Simulation summary

## Ti₁₀Mn₈FeMo (I4/mmm)
GGA-PBEsol results
V/N: 12.9 Å³/atom